Calculated properties

According to r2SCAN+rVV10, CaThI4 (space group P3m1) has a mass of iodine liberated in step 1 relative to initial sample mass of 32.6 %. At the r2SCAN+rVV10 level, MgZrI4 (space group P3m1) shows a mass of iodine liberated in step 1 relative to initial sample mass of 40.7 %. According to r2SCAN+rVV10, Sr3PtI4 (space group P63/m) has a mass of iodine liberated in step 1 relative to initial sample mass of 13.1 %.